Calculated properties

A (101)-oriented surface of ordered Ba0.75Sr2.25BiIBr2 [P4/mmm] was studied in r2SCAN, where its surface energy γ equals 0.32 J m⁻².
Within PBEsol, the (11-26) surface of La3Ge2 [R-3] is found to have a surface energy γ of 0.92 J m⁻².
Within r2SCAN, a (110)-oriented surface of TbIrP [I41md] is found to have a surface energy γ of 1.40 J m⁻².
The (02-21) surface of KBa7Bi3Te3 [R3] was studied in r2SCAN+rVV10, where its surface energy γ equals 0.57 J m⁻².
A (110)-oriented surface of Ta7C6 [I4/mmm] was studied in r2SCAN, where its surface energy γ equals 1.74 J m⁻².
A (0001)-oriented surface of Ca4Fe14O25 [R32] was studied in r2SCAN+U, where its surface energy γ equals 0.94 J m⁻².
Within r2SCAN, a (10-2)-oriented surface of La15TcO15Se4S8F [Pm] is found to have a surface energy γ of 0.70 J m⁻².
A (0001)-oriented surface of Ti2Ni3Pd3 [P63/mmc] (spin polarization neglected) was studied in r2SCAN, where its surface energy γ equals 1.96 J m⁻².
Within r2SCAN, a (100)-oriented surface of pyrite platinum pernitride is found to have a surface energy γ of 2.39 J m⁻².
Within r2SCAN, the (112) surface of HfPd2 [I4/mmm] is found to have a surface energy γ of 1.81 J m⁻².
Within r2SCAN, a (023)-oriented surface of MoTc2B [Cmcm] is found to have a surface energy γ of 3.27 J m⁻².
Within r2SCAN+rVV10, the (20-1) surface of CdBe3S4 [P21] is found to have a surface energy γ of 0.69 J m⁻².
The (111) surface of Be2Ge2As3P [C2] was studied in r2SCAN (remark: may be polar), where its surface energy γ equals 1.12 J m⁻².
Within r2SCAN, the (013) surface of TiNb3Re2B4 [Pmm2] is found to have a surface energy γ of 2.99 J m⁻².
A (20-1)-oriented surface of Sr2Si3O8 [P21] was studied in r2SCAN, where its surface energy γ equals 0.93 J m⁻².
Within r2SCAN, a (010)-oriented surface of Ba6La2Al3IrO15 [Cmc21] is found to have a surface energy γ of 0.81 J m⁻².